A film with its surfaces parallel to the (001) planes of YPt4Ge (about 14 Å thick (on the ordered crystal's own axes), with Lu for the outermost Y) was studied in DFT-HSE06, where its work function equals 4.08 eV.
Within rev-vdW-DF2, AlGeTe3 in Cmc21, No. 36 is found to have a density of states within about 0.2 eV of the Fermi level of 0.458 states/eV per atom.
The (001) surface plane of Pt5PdCu6 in P2/m, No. 10 (13.0 Å film) was studied in MACE-MPA-0 (machine-learned potential), where its surface energy equals 1.36 J/m².
The (11-20) surface plane of CoPt3 in R-3m, No. 166 (5.4 Å film) was studied in DFT-HSE06 (remark: doubtful: it includes the strain energy of another functional's geometry), where its surface energy equals 2.17 J/m².
Within r2SCAN+rVV10, a neutral Sb vacancy (next to 4 In) in InAl2As2Sb in P3m1, No. 156 (48-atom cell) is found to have a theoretical gap between filled and empty levels of 0.000 eV.
Sc2Te3 (scandium(III) telluride) in P-1, No. 2 was studied in DD-r2SCANH, where its theoretical widest gap near the Fermi level equals 1.012 eV and its theoretical gap between filled and empty levels equals 1.012 eV.
The (110) surface plane of AuCu2Zn in Pmmm, No. 47 (17.4 Å film) was studied in DFT-PBEsol, where its density of states within about 0.2 eV of the Fermi level equals 0.300 states/eV per atom.
Y2Mg3Ge2 in P-1 was studied in SevenNet-l3i5 (machine-learned potential), where its volume equals 22.7 Å³ per atom.
Fr2Sb2As in Fmmm, No. 69 was studied in DFT-HSE06, where its formation energy equals -0.38 eV per atom.
A film with its surfaces parallel to the (11-20) planes of IrB (iridium monoboride) (about 14 Å thick) was studied in vdW-DF2, where its density of states within about 0.2 eV of the Fermi level equals 0.441 states/eV per atom.
The (110) surface of Y8IrZn2 in C2/m (4.8 Å film) was studied in DFT-r2SCAN, where its work function equals 2.88 eV.
Within DFT-PBEsol, the neutral H interstitial in Pd5Sn in R32, No. 155 (24-atom cell) is found to have a density of states within about 0.4 eV of the Fermi level of 0.677 states/eV per atom.
Within DFT-HSE06, a film with its surfaces parallel to the (11-20) planes of NaAcTe2 (about 9 Å thick ({110} on the underlying cubic axes), with Bi for the outermost Ac) is found to have an ionization energy of 5.51 eV.
Neutral Zr on the Nb site in Zr2Nb in P4/nmm, No. 129 (24-atom cell) was studied in DFT-HSE06, where its density of states within about 0.4 eV of the Fermi level equals 1.164 states/eV per atom.
The (010) surface plane of Pd4Au3Sn2 in C2/m, No. 12 (8.3 Å film) was studied in r2SCAN+D3(BJ), where its theoretical band gap equals 0.00 eV.
Within DFT-PBEsol, PbCd2HgSe4 in I-42m, No. 121 is found to have a mean electronic relative permittivity of 8.565 and a long-wavelength refractive index (mean over directions) of 2.927.
Substitutional Sn on the Nb site (site 1 of 2) in Nb2WMo4 in R3m, No. 160 (1 in 8) was studied in MACE-MPA-0 (machine-learned potential), where its substitution energy equals 1.10 eV.
An atomically thin sheet of BiSeBr (bismuth selenobromide) in P3m1, No. 156 (4 layers) was studied in r2SCAN+D3(BJ), where its hole mass (harmonic mean over directions) equals 1.364 m_e.
The (11-20) surface plane of YNi2CuGa4 in R-3m, No. 166 (10.1 Å film) was studied in PET-OMat-S (machine-learned potential), where its surface energy equals 1.10 J/m².
The (110) surface plane of MgScAu2 in Fm-3m, No. 225 (7.0 Å film) was studied in DFT-PBEsol, where its surface energy equals 1.18 J/m².
Within DFT-HSE06, the (100) surface of HfCuSi2 in P4/nmm (5.5 Å film) is found to have a theoretical band gap of 0.00 eV.
Within DFT-r2SCAN, substitutional Pb on the Na site in CsNa2H3 in Immm, No. 71 (1 in 18) is found to have a lattice constant a of 4.198 Å, a lattice constant b of 4.760 Å, a lattice constant c of 12.00 Å, a mean distance from the doped site to its 5 nearest neighbours of 2.572 Å and a change in volume per atom of 2.084 %.
Within DFT-PBEsol, the (10-10) surface of Y3Ag2Al in P-3m1 (17.5 Å film) is found to have a work function of 3.07 eV.
A neutral Al vacancy (4-fold site) in BaMgAl2Si in Imm2, No. 44 (25-atom cell) was studied in DFT-HSE06, where its density of states within about 0.4 eV of the Fermi level equals 0.274 states/eV per atom.
LaTlI in P-3m1, No. 164 was studied in EV93, where its electron effective mass equals 0.92 electron masses.
Y3Ni2Au2 in P-1, No. 2 was studied in DFT-PBEsol, where its density of states within about 0.4 eV of the Fermi level equals 0.666 states/eV per atom.
Within DFT (LDA), BaMg3La2 in P4/mmm is found to have a density of states within about 0.4 eV of the Fermi level of 1.058 states/eV per atom.
Within DFT-r2SCAN, substitutional Cr on the Ta site in KTaO3 (KTO) in Pm-3m, No. 221 (12.5% Cr) is found to have a lattice constant a of 3.985 Å, a mean distance from the doped site to its 6 nearest neighbours of 1.935 Å and a change in volume per atom of -0.826 %.
Within DFT-PBEsol, substitutional Ru on the Al site in B8 aluminium phosphide (1 in 18) is found to have a substitution energy of 0.14 eV.
The (110) surface plane of W4Mo5 in I4/mmm, No. 139 (20.0 Å film) was studied in DFT-HSE06 (remark: doubtful: it includes the strain energy of another functional's geometry), where its surface energy equals 3.44 J/m².
Within HISS, the (100) surface of Rb2NiAs2 in Cmcm (6.8 Å film) is found to have a theoretical band gap of 1.45 eV.
The (010) surface plane of Pd2Au3Sn2 in C2/m, No. 12 (8.7 Å film) was studied in v2-sregTM, where its theoretical band gap equals 0.00 eV.